With DFT (r2SCAN), we obtain for Sr₃CoC₃P₂N (space group Pm) an E_form of -0.46 eV/atom.